neutral B atom interacting with a neutral Lu atom in vacuum, lowest-lying state found, classical elastic scattering, repulsive part of the interaction, vs. relative kinetic energy | scalar-relativistic Hartree-Fock (remark: not checked against measurements) | diffusion cross section at 100 eV 2.52 Å² | diffusion cross section at 300 eV 1.45 Å² | diffusion cross section at 1000 eV 0.692 Å² | diffusion cross section at 3000 eV 0.315 Å²
gas-phase abstraction Ru(Me-amd)2(CO)2 + H → Ru(CH3NC(CH3)NCH2)(Me-amd)(CO)2 + H2, Me-amd: N,N'-dimethylacetamidinate | PW6B95-D3(BJ)//ωB97X-D3(BJ) (remark: the same calculation in ωB97M-V missed its lab check on activation energies) | enthalpy barrier at 298 K with respect to the free reactants on the doublet potential energy surface -5.9 kJ mol⁻¹
amorphous gallium-zinc oxide (1:5 Ga:Zn), O atom (bonded to 4 Zn; 3.94 Å from the defect) at an O vacancy (charge 0; the missing O was bonded to 4 Zn; nearest metals Zn at 1.5 Å, Zn at 1.7 Å, Zn at 2.0 Å, Zn at 2.1 Å and Zn at 2.8 Å) | r2SCAN (remark: such values missed their lab check; a learned potential made the glass) | C_Q(¹⁷O) -1.90 MHz | electric-field-gradient (EFG) asymmetry η 0.25
atomic H adsorbed on Al/Ni-terminated NiAl(110) precovered with 8.5 CO per nm², 0.94 nm² cell | rev-vdW-DF2 (remark: this method missed its lab check on clean surfaces) | formation energy w.r.t. H2 gas 0.19 eV | ΔE_ads relative to the clean surface (positive = weaker adsorption) 0.50 eV
gas-phase dissociative ionization e⁻ + Ni(CO)2(PMe3) → Ni(CO)(PMe3) + CO⁺ + 2 e⁻ | PBE0-D3(BJ)//ωB97X-D3(BJ) (remark: not checked against measurements) | thermochemical threshold Eth(0 K) 15.56 eV
gas-phase dissociation AlH(NEtMe)⁺ → Al(NEtMe)⁺ + H | ωB97M-V//ωB97X-D3(BJ) (remark: not checked against measurements) | fragmentation energy at 0 K 3.15 eV
polar orthorhombic (Pca21) ZrO2 with In on 6.25% of the cation sites and compensating vacancies on 1.56% of the O sites, (001) film at +2% biaxial strain, one quasi-random Zr30In2O63 cell | LDA (remark: not checked against measurements) | a lattice parameter 5.316 Å | cell length b 5.125 Å | unit-cell dimension along the c axis 4.983 Å
Si(100)-(2×1) surface made up of H–Si–Si–OH dimers with all OH groups on one side of the row, band of the Si-H stretch of SiH bonded to three Si (one mode per cell) at the reacting site after the step O-H* + HfCl4 → O-HfCl3* + HCl, 1.2 nm² per periodic cell | r²SCAN+rVV10 (remark: the product may have lower forms) | d_avg of the bonds involved in the stretching mode 1.488 Å | Cartesian interatomic force constant along the bond 16.4 eV/Å²
silicon nitride Si-N hydrolysis (aqueous, H2PO4⁻-assisted, cluster model SiF3-NHSiH3), extra explicit waters: 3, etchant: 1 M, mechanism: associative | r²SCAN-D4/SMD//B3LYP-D4 (remark: this method missed its lab check; ωB97M-V's Si-N barriers are far below those from measured etch rates) | overall free-energy barrier ΔG‡ (25 °C, largest climb from the reactants or any earlier minimum) 44.6 kJ mol⁻¹ | log10(k_Eyring/s⁻¹) per bond at 25 °C with 1 mol/L etchant 5.0
CuZr5Sb3 (P63/mcm, hexagonal), after r2SCAN structural relaxation | r²SCAN with spin–orbit coupling + Boltzmann transport with a constant mean free path (remark: the same calculation in r2SCAN missed its lab check; so anisotropic that a polycrystal's value can lie far from the mean) | effective carrier density derived from the magnitude of the averaged Hall coefficient at 295 K 1.32 ×10²² cm⁻³ | μH/λ at 295 K (mean free path λ in nm) 1.97 cm²/Vs
bixbyite indium(III) oxide, gadolinium replacing indium, Wyckoff 24d, CN = 6 (O), d_avg = 2.19 Å | DD-RSH-CAM (remark: this charge state isn't settled) | Gd–O nearest-neighbour bond length for charge +2 2.23 Å | Gd displacement from the ideal lattice site, charge state +2 0.18 Å | Gd–O nearest-neighbour bond length for charge 0 2.24 Å | Gd displacement from the ideal lattice site, charge state 0 0.02 Å
orthorhombic Pca2₁ Hf0.5Zr0.5O2, (011) epitaxial film, +3% biaxial strain, alloy modeled by one Hf16Zr16O64 SQS | r²SCAN+rVV10 (remark: not checked against measurements) | a lattice parameter 5.408 Å | cell length b 5.053 Å | unit-cell dimension along the c axis 5.096 Å
ScCl3 + Al(N(CH3)2)3 → Sc(N(CH3)2)Cl2 + Al(N(CH3)2)2Cl (ligand exchange, gas phase) | r²SCAN-D4//ωB97X-D3(BJ) (remark: not checked against measurements) | enthalpy change of the reaction at 298 K -4.3 kJ mol⁻¹
Cr on Mo's site in free-standing monolayer 2H-MoSe2 | dielectric-dependent range-separated hybrid r²SCAN (remark: such values missed their lab check) | charge-state transition level (+1/0) referenced to the VBM 0.11 eV | charge-state transition level (+1/0) under the CBM 2.32 eV | defect level ε(+1/0) with respect to the vacuum level -5.87 eV | charge-state transition level (0/-1) referenced to the VBM 1.80 eV | charge-state transition level (0/-1) under the CBM 0.63 eV | defect level ε(0/-1) with respect to the vacuum level -4.18 eV
Ni(100) (clean surface), surface Ni atom (bonded to 12 Ni; 1.7 Å below the surface's top heavy atom; one of 16 alike) | r²SCAN ΔSCF on r²SCAN+rVV10 geometries (remark: about the mean of a spin-split line) | ΔBE(Ni 2p3/2) vs. the substrate peak -0.02 eV | initial-state contribution to the substrate-referenced nickel 2p3/2 binding-energy shift 0.00 eV | Ni 2p3/2 core-level shift from the substrate line (final-state part only) -0.02 eV
TiO2 (anatase, 8 f.u. cell, 4 Hf in place of Ti), one SQS realization, zero-stress geometry, s.g. P21 | r²SCAN+rVV10 (remark: not checked against measurements) | normalized projection of the VBM onto O atoms 0.97 | normalised weight w_Ti at the conduction band edge 0.94